Task: estimate the r2SCAN result for Sr3ZnIn (No. 63).
Answer: resistivity ρ_a at T = 300 K 79 uOhm cm, b-axis resistivity at 300 K 62 uOhm cm and electrical resistivity along the c axis at 300 K 74 uOhm cm

Task: estimate the r2SCAN + SOC result for valence-band holes in Cs2Hg3Sn2S8 (No. 2).
Answer: Seebeck coefficient (1e+18 cm⁻³ doping, 600 K) 702 μV/K, Seebeck coefficient (1e+19 cm⁻³ doping, 600 K) 504 μV/K, Seebeck coefficient (1e+20 cm⁻³ doping, 600 K) 309 μV/K and Seebeck coefficient (1e+21 cm⁻³ doping, 600 K) 134 μV/K